Simulation summary

compound; symmetry; theory; result
monoclinic GaCrS3; C2/c, monoclinic; DFT (r2SCAN); "electron density-of-states effective mass 4.4 m_e; conduction-band effective DOS at 300 K 2.3e+20 cm⁻³; energy offset of the next same-spin conduction band 0.00 eV; hole effective mass 2.2 m_e; effective hole mass for density of states calculations 3.2 m_e; effective density of states at the valence band edge at 300 K 1.5e+20 cm⁻³"
BaCrUO6; C2; r²SCAN+U; "electron density-of-states effective mass 4.6 m_e; conduction-band effective DOS at 300 K 2.5e+20 cm⁻³; energy offset of the next same-spin conduction band 1.02 eV; separation between the spin-up and spin-down conduction band minima 1.12 eV; hole effective mass 4.7 m_e; effective hole mass for density of states calculations 3.8 m_e"